DFT results

Compound  Space group  Case  Method  Remark  Band gap of the r2SCAN run from which G0W0 starts [eV]
pyrochlore-type tungsten(VI) oxide  -  -  derived from DFT (r2SCAN)  -  3.01
ordered TiGe1.5Si0.5F9  No. 2  start: r²SCAN  derived from DFT (r2SCAN)  -  4.04
CrLi4Si5N10  No. 8  -  derived from DFT (r2SCAN)  -  1.53
Na21CaZr12O35(NO2)  Cm  -  derived from DFT (r2SCAN)  -  2.71
ordered Ba0.5Sr1.5BiFeO6  No. 1  start: r²SCAN  DFT (r2SCAN)  -  0.53
TiK2Rb2SiF12  No. 166  -  derived from DFT (r2SCAN)  -  5.40
Au2BaGeS4  No. 20  start: r²SCAN  derived from DFT (r2SCAN)  -  1.26
CsRbSc6In6(NO2)2F40  Pm  -  derived from DFT (r2SCAN)  -  3.33
ordered Cs0.5Rb0.5AgNO3F  No. 187  -  derived from DFT (r2SCAN)  -  1.96
TbAg8K5F32  No. 89  start: r²SCAN  derived from DFT (r2SCAN)  4f levels left out  2.17
V2Ga2S5  No. 164  start: r²SCAN  DFT (r2SCAN)  -  0.49
Cs2XeF6  No. 64  -  derived from DFT (r2SCAN)  -  1.63
FeBiSr2O6  No. 11  -  DFT (r2SCAN)  -  1.11
MoNi2O4  No. 227  start: r²SCAN  DFT (r2SCAN)  -  0.84
mercury(II) fluoride  No. 64  -  derived from DFT (r2SCAN)  -  1.44
lithium nitrate  No. 167  -  derived from DFT (r2SCAN)  -  3.67
BeCN2  R-3m  -  derived from DFT (r2SCAN)  -  2.91
rhombohedral CuLaO3  -  start: r²SCAN  DFT (r2SCAN)  -  0.59
Cu2TbAg6K5F32  No. 3  -  derived from DFT (r2SCAN)  4f levels left out  1.91
double perovskite RuNiLa2O6  -  start: r²SCAN  DFT (r2SCAN)  -  0.22
Ni3HgO4  No. 164  start: r²SCAN  DFT (r2SCAN)  -  0.75
TiGeF6  No. 146  -  derived from DFT (r2SCAN)  -  3.89
Cu4TbAg4K5F32  No. 75  start: r²SCAN  derived from DFT (r2SCAN)  4f levels left out  1.84
CsHgF2  P4/mmm  -  derived from DFT (r2SCAN)  -  2.23
Fe2BaS4  No. 97  start: r²SCAN  DFT (r2SCAN)  -  1.24
LiLuN4O12  No. 1  -  derived from DFT (r2SCAN)  -  4.30
V3CaLi3O3H9F23  No. 143  start: r²SCAN  derived from DFT (r2SCAN)  -  3.97
PtPdS2  No. 148  -  derived from DFT (r2SCAN)  -  0.59
ordered K0.5Li1.5TiF6  No. 149  start: r²SCAN  derived from DFT (r2SCAN)  -  4.64
Sc4MgPbK6S12  No. 10  start: r²SCAN  derived from DFT (r2SCAN)  -  0.80
ZnCs2Ge4S10  No. 82  start: r²SCAN  derived from DFT (r2SCAN)  -  3.09
K2AgO4N  No. 29  start: r²SCAN  derived from DFT (r2SCAN)  -  1.00